{"formula": "MgCl₂(101̄4) facet", "case": "reaction Mg(HCOO)2* → Mg vacancy + Mg(HCOO)2(g) at a top Mg atom (originally bonded to 5 Cl), A = 1.56 nm² per surface cell", "xc": "ωB97M-V//r2SCAN+rVV10", "remark": "not checked against measurements", "E_des of the etch product [eV]": 3.34}
{"formula": "yttrium and silicon co-doped monoclinic HfO₂ (P21/c) on 6.25% and 3.12% of cation sites respectively, with 1.56% of O sites vacant for charge compensation", "case": "zero stress, one Hf₂₉Y₂SiO₆₃ special quasirandom structure (SQS)", "xc": "r2SCAN+rVV10", "average QTAIM atomic charge of Y [e]": 2.24, "average QTAIM atomic charge of Hf [e]": 2.72, "average QTAIM atomic charge of Si [e]": 3.30, "average QTAIM atomic charge of O [e]": -1.38}
{"formula": "heavily doped GaAs (F-43m) with 1.56% substitution of Ga by Ge ([Ge] = 3.4×10²⁰ cm⁻³)", "case": "without spin-orbit coupling, periodic arrangement of neutral dopant atoms, undoped bulk r2SCAN cell dimensions", "xc": "TASK on r2SCAN geometries", "remark": "not checked against measurements", "dopant-induced VB edge shift (host-core reference) [eV]": -0.017, "Bloch spectral weight of the VB edge [%]": 100, "Ge contribution to the valence band maximum [%]": 0.2}
{"formula": "Al(N(CH₃)₂)3* + CoCl₂* → Al(N(CH₃)₂)3Cl* + CoCl* on the Al/Co-terminated CoAl(110) surface", "xc": "harmonic transition-state theory on r2SCAN+rVV10//rev-vdW-DF2", "remark": "the same calculation in rev-vdW-DF2 missed its lab check on barriers; the energy of spin polarization is rev-vdW-DF2's; may be too high, as its change with spin is borrowed; the barrier may be far too high, as the path may not begin at the reactant's lowest pose; the slab's lower magnetic state isn't used", "log10 of the forward rate constant in site⁻¹ s⁻¹ at 200 °C and unit coverages": -1.4, "log10 of the forward rate constant in site⁻¹ s⁻¹ at 300 °C and unit coverages": 1.0, "log10 of the forward rate constant in site⁻¹ s⁻¹ at 400 °C and unit coverages": 2.7}
{"formula": "free-standing HfO₂ slab (parent phase: polar orthorhombic Pca21, orientation: (111), cation layers: 6)", "case": "polar axis: c, cell: 1x2 (90 Å²), adsorbates: OH⁻ (positive face) and H⁺ (negative face), pairs per cell: 2", "xc": "r2SCAN on r2SCAN+rVV10 geometries", "remark": "not checked against measurements", "surface energy σ (mean of both faces, relative to the crystal and free H2O at 0 K) [J m-2]": 1.06, "E_rel w.r.t. monoclinic P21/c bulk and H₂O(g) at 0 K [meV per cation]": 308.9, "E_rel of the parent crystal (reference: bulk monoclinic P21/c) [meV per cation]": 61.7, "total-energy change per pair of compensating surface charges, relative to the bare film, with H₂O consumed (negative if favored) [eV]": -2.689}
{"formula": "formation of cyclo[CH₂CH₂CH₂CH₂CH₂CH₂CHCH]* and H* from cyclo[CH₂CH₂CH₂CH₂CH₂CH₂CH₂CH]* on the Cu(111) facet", "xc": "rev-vdW-DF2", "remark": "not checked against measurements", "surface reaction energy ΔE, each adsorbate in its own cell [eV]": -0.24}
{"formula": "NH₂⁻ formation from GeF₂(NH₂)₂ by gas-phase DEA with loss of neutral GeF₂(NH₂)", "xc": "CCSD(T)//ωB97X-D3(BJ)", "remark": "not checked against measurements", "0 K thermochemical threshold energy [eV]": 3.21}
{"formula": "one Co interstitial in organosilicate glass (SiCOH) with one CH3 per Si", "case": "+1 charge state, average over supercells", "xc": "r2SCAN+rVV10 on r2SCAN geometries", "remark": "not checked against measurements; the glass is a bond-switching model; a saddle is unconfirmed", "migration barrier over 10 Å from the lowest-energy site [eV]": 0.92}
{"formula": "Lu₅Tl₃", "sg": "P6₃/mcm, no. 193", "case": "geometry optimized at the r²SCAN level", "xc": "r2SCAN with spin–orbit coupling + Boltzmann transport with a constant mean free path", "remark": "not checked against measurements", "orbital magnetoresistance with the field perpendicular to the current (three-axis average, field × mean free path = 100 T nm) [%]": 3.4, "orbital magnetoresistance with the field perpendicular to the current (three-axis average, field × mean free path = 1000 T nm) [%]": 96, "orbital Δρ_∥/ρ_0 averaged over three axes at Bℓ = 100 T·nm [%]": 1.4, "orbital Δρ_∥/ρ_0 averaged over three axes at Bℓ = 1000 T·nm [%]": 26}
{"formula": "O-O dimer formed by self-trapped holes (peroxide, defect charge +2) in an amorphous oxide with cation ratio In:Ga:Zn = 1:1:2", "case": "on atoms within a few Å of an O site at the VBM, initial bond lengths O–Ga 1.82 Å and O–Zn 1.90, 2.03, 2.22 Å", "xc": "DFT-r2SCAN", "remark": "a learned potential made the glass; not checked against measurements, and a related check on crystals missed; one site in one model; the holes would rather be in the valence band", "E_CBM - E(2+/0) [eV]": 1.59, "E(2+/0) - E_VBM [eV]": -0.26}
{"formula": "clean Si(001)-2×1 with one C atom at the nearest top-layer site of the same type, not bonded to the site", "case": "reaction SiH4(g) → SiH3* + H* (dissociative adsorption) at the two atoms of one dimer (bare Si and bare Si), lateral cell area of 2.36 nm²", "xc": "transition-state theory on HSE06-D3(BJ)//r2SCAN+rVV10", "remark": "r2SCAN+rVV10 missed its lab check on barriers", "log₁₀ of the first-order rate constant for reaction from the adsorbed state, in s⁻¹, at 800 °C": 11.0, "log₁₀ of the first-order rate constant for reaction from the adsorbed state, in s⁻¹, at 1000 °C": 11.2}
{"formula": "Cu₂O(100) with a bridging OH density of 5.6 nm⁻², as a model of the native oxide on Cu", "case": "reaction O-H* + MoOF4 → O-MoOF3* + HF, slab cell with a surface area of 1.43 nm²", "xc": "rev-vdW-DF2//r2SCAN+rVV10", "remark": "not checked against measurements", "ΔE_r for forming the adsorbed products from the non-interacting reactants [eV]": -0.90, "ΔE, separated reactants → separated products [eV]": -0.55, "desorption energy E_des of the gas-phase product [eV]": 0.35}
{"formula": "NH₂/OH/NH-terminated amorphous Si₂N₂O (1.7, 3.4 and 3.4 groups/nm², respectively)", "case": "reaction O-H* + HfCl4 → O-HfCl3* + HCl at a full inhibitor layer of (dimethylamino)trimethylsilane (bound by SiMe3(NMe2) + H* → SiC3H9* + C2H7N; 2.5 per nm²), cell footprint 1.18 nm², gas pressure set to 10 Pa", "xc": "transition-state theory on rev-vdW-DF2//r2SCAN+rVV10", "remark": "not checked against measurements; from a constrained structure, not a true saddle; its edge-sharing tetrahedra may be unusually reactive; one patch of a glass that a learned potential made; the slab has a lower form; with estimated vibrations", "log10 of the first-order rate constant for reaction of the adsorbed species, in s⁻¹, at 250 °C": -8.0}
{"formula": "(2×1) oxygen-covered Mo(110) surface (½ ML in threefold sites)", "case": "tetrakis(dimethylamido)hafnium adsorbed, slab cell with a surface area of 1.12 nm²", "xc": "optB88-vdW//r2SCAN+rVV10", "remark": "not checked against measurements; the adsorbed molecule has a nearly broken bond", "adsorption energy for molecular (undissociated) adsorption, negative if favorable [eV]": -3.05}
{"formula": "amorphous InGaZnO4 (cooled at 270 K/ps)", "case": "Ga atom (bonded to 4 O; 3.75 Å from the defect) at an O vacancy (charge +2; the missing O was bonded to 1 Ga and 2 Zn; nearest metals Ga at 2.0 Å, Ga at 3.0 Å, Zn at 3.0 Å, Zn at 3.0 Å and Ga at 3.1 Å)", "xc": "DFT-r2SCAN", "remark": "not checked against measurements; a learned potential made the glass; includes a lasting rearrangement of the glass; without the cell's charged background, about 0.2 eV higher per unit of positive charge; with the core hole its sign may differ", "Ga 1s binding energy shift without final-state effects, relative to the Ga average in the defect-free film [eV]": 0.08, "Ga 1s BE shift (initial state only, same atom, defective minus pristine) [eV]": 0.20}
{"formula": "bare W(110) slab", "case": "reaction [C2H3O2]* + Ru(EtCp)2 → EtCp* + [C2H3O2]Ru(EtCp)* (Ru(EtCp)2 = bis(ethylcyclopentadienyl)ruthenium) at a full inhibitor layer of acetic acid (bound by AcOH → C2H3O2* + ½ H2; 7.4 per nm²), less one molecule per cell,, slab cell with a surface area of 1.48 nm²", "xc": "rev-vdW-DF2//r2SCAN+rVV10", "remark": "not checked against measurements; from a constrained structure, not a true saddle", "saddle-point energy relative to the isolated reactants [eV]": 6.65, "E_TS − E_IS, with the adsorbed state as initial state (IS) [eV]": 7.01}
{"formula": "first transition state in the aqueous cleavage of the In-O bond of In(OH)2(H2O)-OSn(OH)3 (a cluster model of an oxide of In, Ga, Zn or Sn, such as IGZO or ITO) by H2O2 (keeping its O-O bond)", "case": "3 further explicit waters, etchant at 1 mol/L, a path on which the metal first binds the new group; at this point: In-O forms", "xc": "B3LYP-D4/C-PCM", "internuclear distance of the scissile In–O bond to the leaving group [Å]": 2.150, "unsigned wavenumber of the imaginary mode [cm^-1]": 84, "interatomic distance r(In-O) for the developing bond [Å]": 2.884, "bond angle between the attacking and departing groups [degrees]": 74}
{"formula": "a free-standing (100) film of 6 cation layers cut from polar orthorhombic (Pca21) Hf0.5Zr0.5O2", "case": "polar axis c, Hf and Zr in alternate planes, 1×2 cell, bare, doped with 2 La for Hf and 1 O vacancy per 51 Å² cell, dopants in the middle layers", "xc": "PBEsol on r2SCAN+rVV10 geometries", "remark": "not checked against measurements; the doped film is only metastable", "energy of solution of lanthanum from hexagonal La₂O₃, forming monoclinic HfO₂ [eV per La]": 0.779}
{"formula": "low-density SiO₂ glass", "case": "one CO2 molecule, bottleneck geometry for a single cell: centre to nearest atom of the empty glass 2.34 Å, ring composition 9 Si and 9 O, shortest guest–glass separation C···O 2.56 Å", "xc": "r2SCAN+rVV10", "remark": "the glass is a bond-switching model", "diffusion jump length λ [Å]": 3.9, "greatest start-to-end displacement of an atom of the glass matrix in the activated hop [Å]": 0.4, "single-hop migration barrier from the shallower site (coarser settings) [eV]": 0.10, "migration energy E_m for that individual jump from its deeper side, computed with coarser settings [eV]": 0.74}
{"formula": "defect complex of an oxygen vacancy and an added hydrogen atom near the a-SiO₂/a-InGaZnO₄ heterointerface (model 2)", "case": "at a depth of 6.6 Å in amorphous InGaZnO₄ from interface 1", "xc": "DFT-HSE06", "remark": "one site in one model; the passivant doesn't stay bonded at the defect", "spin-only total magnetic moment of the supercell, charge state +1 [μB]": 0.00, "H–O bond length, the shortest bond of the H atom, in charge state +1 [Å]": 1.003, "Q(H) from IAO analysis, charge state +1 [e]": 0.37}
{"formula": "the gas-phase dissociative ionization e⁻ + GeCl3(dmae) → GeCl2(dmae)⁺ + Cl + 2 e⁻", "case": "dmae: 2-dimethylaminoethoxo", "xc": "PBE0-D3(BJ)//ωB97X-D3(BJ)", "remark": "not checked against measurements", "0 K thermochemical threshold energy [eV]": 9.39}
{"formula": "surface reaction Ti(NH₂)Cl₃(ads) + H(ads) → Ti(NH₂)Cl₂(ads) + HCl(ads) on N/Ti-terminated TiN(100)", "xc": "r2SCAN+rVV10//rev-vdW-DF2", "remark": "the same calculation in rev-vdW-DF2 missed its lab check; freeing the products takes more than this barrier; only an estimate, as no saddle converged; a reactant or product has no intact minimum", "E_act vs. separately adsorbed reactants [eV]": 2.31}
{"formula": "amorphous In-Ga oxide (In:Ga = 3:1)", "case": "metal atom (of those within 4 Å) whose 1s level changes most at an O vacancy (charge +2)", "xc": "LAK ΔSCF on r2SCAN geometries", "remark": "not checked against measurements; a learned potential made the glass; without the cell's charged background, about 0.2 eV higher per unit of positive charge; some sites include a lasting rearrangement of the glass", "In 3d XPS binding-energy shift from the element's average in the defect-free film (mean over the 7 sites 5-fold coordinated by O) [eV]": 0.20, "In 3d XPS binding-energy shift from the element's average in the defect-free film (mean over the 3 sites 6-fold coordinated by O) [eV]": 0.37}
{"formula": "ordered Hf₀.₅Zr₀.₅O₂", "sg": "Cmmm, no. 65", "case": "Fe atom occupying a Hf lattice site", "xc": "DFT-HSE06", "remark": "less sure for a partly filled d or f shell; the host's gap may be too narrow; this method missed its lab check", "E(-/2-) - E_VBM [eV]": 3.05, "E_CBM - E(-/2-) [eV]": 2.27}
{"formula": "bixbyite In2O3", "sg": "Ia-3", "case": "Cr on In's site, on the In site with 6 O neighbours at a mean 2.19 Å, net spin 2 μB at charge +1 and 3 μB at charge 0, in a metastable form at charge 0", "xc": "DFT-HSE06", "total mass-weighted distortion ΔQ (+1/0) [amu^½ Å]": 1.90, "ΔR_max between charge states +1 and 0 [Å]": 0.19}
{"formula": "ZnO", "sg": "P6₃mc, no. 186", "case": "[0001](101̄0) slip, slip between atomic layers separated by 1.87 Å", "xc": "PBEsol on r2SCAN geometries", "remark": "not checked against measurements; a relaxation didn't converge; the crystal came apart on this path, so it's no barrier to slip", "γ_usf with in-plane atomic positions held fixed and relaxation along the plane normal [mJ/m²]": 2399}
{"formula": "neutral Mg atom interacting with a neutral Cu atom in vacuum", "case": "lowest state found, E(AB) − E(A) − E(B)", "xc": "scalar-relativistic Hartree-Fock", "remark": "not checked against measurements", "interaction energy at a separation of 0.15 Å [eV]": 11621.2, "interaction energy at a separation of 0.2 Å [eV]": 6660.6, "interaction energy at a separation of 0.25 Å [eV]": 4256.6, "interaction energy at a separation of 0.3 Å [eV]": 2783.8, "interaction energy at a separation of 0.35 Å [eV]": 1875.6, "interaction energy at a separation of 0.4 Å [eV]": 1308.9}
{"formula": "polar orthorhombic (Pca21) ZrO2 with uncompensated vacancies on 3.12% of the O sites", "case": "(111) film at +2% biaxial strain, Zr32O62 cell", "xc": "DFT-r2SCAN", "remark": "not checked against measurements", "a-axis length [Å]": 5.329, "b-axis lattice constant [Å]": 5.114, "c-axis lattice constant [Å]": 5.114}
{"formula": "O-vacancy defect in an a-Ga-Zn-O film composition of Ga:Zn = 2:1 (atomic)", "case": "avg. over sites", "xc": "DD-PBE0 + transition-state theory with r2SCAN prefactors", "remark": "a learned potential made the glass; not checked against measurements; in r2SCAN it would probably ionise first at most sites; a larger cell would probably lower r2SCAN's barrier at some sites", "log10 vacancy hopping rate [s⁻¹], lowest-E_a jump, charge 0, 100 °C": -12.6, "log10 vacancy hopping rate [s⁻¹], lowest-E_a jump, charge 0, 250 °C": -5.0, "log10 vacancy hopping rate [s⁻¹], lowest-E_a jump, charge 0, 400 °C": -0.8}
{"formula": "Ir(CH₂CHCH₂) on Al/Ir-terminated IrAl(110)", "xc": "rev-vdW-DF2", "shortest Ir–Al bond length between adsorbate and surface [Å]": 2.44, "shortest Ir(adsorbate)–Ir(surface) bond length [Å]": 2.53, "d_max(Ir-C) within the adsorbate [Å]": 2.19, "d(C–H) in the adsorbate [Å]": 1.09, "d_C–C of the adsorbed species [Å]": 1.43}
{"formula": "wurtzite GaN containing 33.3 at.% yttrium relative to total cations", "case": "(0001) film with ε_xx = ε_yy = +1% in the film plane, one Ga₃₂Y₁₆N₄₈ SQS supercell, all dipoles reversed together via the layered hexagonal structure", "xc": "DFT-PBEsol", "remark": "not checked against measurements", "switching barrier E_b [meV per formula unit]": 267.3, "E_reversed − E_initial (dopants fixed in place) [meV per formula unit]": 0.0}
{"formula": "glassy TiO₂", "case": "one H2 molecule, saddle-point configuration at one amorphous cell's Ti4O4 ring bottleneck, nearest atom 1.83 Å from the center in the gas-free matrix, minimum penetrant–matrix distance H–O 1.91 Å", "xc": "r2SCAN+rVV10", "remark": "a learned potential made the glass; for the intact gas, which may also react with the glass", "largest harmonic wavenumber of the guest species with the host immobilized [cm^-1]": 4060, "rigid-host harmonic frequency ω of guest mode 2 (in descending order of frequency) [cm^-1]": 1230, "3rd highest harmonic frequency of the guest (host atoms fixed) [cm^-1]": 1090, "4th highest harmonic frequency from the guest-only partial Hessian [cm^-1]": 960, "5th highest harmonic frequency from the guest-only partial Hessian [cm^-1]": 410}